{"formula": "orthorhombic Pd3Co3FeMn", "sg": "Pmmm, No. 47", "case": "on the lattice of MnFeCo3Ni3", "xc": "DFT-LDA", "avg. NN distance r_NN [angstrom]": 2.367, "Pd-site bond length averaged over the 12 nearest neighbours [angstrom]": 2.437}
{"formula": "orthorhombic titanium orthosilicate (TiSiO4)", "sg": "Cmmm, No. 65", "case": "+2.4% uniaxial strain along [100], other dimensions held", "xc": "DFT (PBE)", "avg. NN distance r_NN [angstrom]": 1.859, "distance from silicon to the closest atom in its first coordination shell [angstrom]": 1.816, "d_max from Si to its first coordination shell [angstrom]": 1.881}
{"formula": "Ga3PSb2", "sg": "I-4m2", "case": "on the lattice of Al3PSb2", "xc": "DFT (PBEsol)", "avg. NN distance r_NN [angstrom]": 2.537, "Ga-site bond length averaged over the 4 nearest neighbours [angstrom]": 2.566}
{"formula": "orthorhombic SnCe2S5", "sg": "Pbam, No. 55", "case": "+1% biaxial strain in the (100) plane, other dimensions held", "xc": "DFT-LDA", "avg. NN distance r_NN [angstrom]": 2.663, "distance from sulfur to the closest atom in its first coordination shell [angstrom]": 2.582, "d_max from S to its first coordination shell [angstrom]": 2.779}
{"formula": "orthorhombic ordered Ba0.5Sr0.5Hf0.5Ti0.5O3", "sg": "Pmm2, No. 25", "case": "-4.5% biaxial strain in the (001) plane, other dimensions held", "xc": "DFT-LDA", "avg. NN distance r_NN [angstrom]": 2.030, "distance from hafnium to the closest atom in its first coordination shell [angstrom]": 1.966, "d_max from Hf to its first coordination shell [angstrom]": 2.071}
{"formula": "HfZr2SnSe8", "sg": "Cm", "case": "on the lattice of HfZr2SnS8", "xc": "r2SCAN+D3(BJ)", "avg. NN distance r_NN [angstrom]": 2.635, "Se-site bond length averaged over the 3 nearest neighbours [angstrom]": 2.650}
{"formula": "rhombohedral Ga7P4As3", "sg": "R3, No. 146", "case": "+1% biaxial strain in the (0001) plane, other dimensions held", "xc": "DFT (PBEsol)", "avg. NN distance r_NN [angstrom]": 2.388, "distance from phosphorus to the closest atom in its first coordination shell [angstrom]": 2.369, "d_max from P to its first coordination shell [angstrom]": 2.394}
{"formula": "Nb2S3Se", "case": "sheet", "xc": "DFT (PBEsol)", "avg. NN distance r_NN [angstrom]": 2.476, "vertical distance between the top and bottom atoms [angstrom]": 3.276, "a [angstrom]": 3.331, "unit-cell parameter b [angstrom]": 5.770, "Nb-site bond length averaged over the 6 nearest neighbours [angstrom]": 2.492}
{"formula": "tetragonal Al2Nb", "sg": "I4/mmm, No. 139", "case": "on the lattice of MoAl2", "xc": "DFT (PBEsol)", "avg. NN distance r_NN [angstrom]": 2.682, "Nb-site bond length averaged over the 14 nearest neighbours [angstrom]": 2.888}
{"formula": "trigonal Ga3Sb2As", "sg": "P3m1, No. 156", "case": "+1.5% biaxial strain in the (0001) plane, other dimensions held", "xc": "DFT (PBEsol)", "avg. NN distance r_NN [angstrom]": 2.577, "distance from arsenic to the closest atom in its first coordination shell [angstrom]": 2.479, "d_max from As to its first coordination shell [angstrom]": 2.583}
{"formula": "Sc2InGa2N5", "sg": "R-3m", "case": "on the lattice of Sc2InAl2N5", "xc": "DFT (PBEsol)", "avg. NN distance r_NN [angstrom]": 2.163, "Ga-site bond length averaged over the 6 nearest neighbours [angstrom]": 2.138}
{"formula": "SnHfSe2Te2", "case": "two-dimensional (2D) nanosheet, -0.5% biaxial strain in its plane", "xc": "DFT (PBEsol)", "avg. NN distance r_NN [angstrom]": 2.723, "vertical distance between the top and bottom atoms [angstrom]": 3.418, "distance from tellurium to the closest atom in its first coordination shell [angstrom]": 2.900, "d_max from Te to its first coordination shell [angstrom]": 2.945}
{"formula": "orthorhombic ordered W0.5Mo0.5O3", "sg": "Amm2, No. 38", "case": "+2% biaxial strain in the (001) plane, other dimensions held", "xc": "DFT (PBEsol)", "avg. NN distance r_NN [angstrom]": 1.799, "distance from molybdenum to the closest atom in its first coordination shell [angstrom]": 1.739, "d_max from Mo to its first coordination shell [angstrom]": 1.917}
{"formula": "orthorhombic ordered Ta0.5Nb0.5WS4", "sg": "Cmmm, No. 65", "case": "+3% shear strain between [001] and [100]", "xc": "DFT-LDA", "avg. NN distance r_NN [angstrom]": 2.361, "distance from tungsten to the closest atom in its first coordination shell [angstrom]": 2.292, "d_max from W to its first coordination shell [angstrom]": 2.438}
{"formula": "monoclinic SnPI", "sg": "Cm, No. 8", "case": "+1.12% shear strain between [010] and [001]", "xc": "DFT (PBEsol)", "avg. NN distance r_NN [angstrom]": 2.695, "distance from tin to the closest atom in its first coordination shell [angstrom]": 2.524, "d_max from Sn to its first coordination shell [angstrom]": 2.615}
{"formula": "Ba2ZrTiO6", "sg": "I4/mmm", "case": "on the lattice of Pb2ZrTiO6", "xc": "DFT (PBEsol)", "avg. NN distance r_NN [angstrom]": 2.149, "Ba-site bond length averaged over the 8 nearest neighbours [angstrom]": 2.860}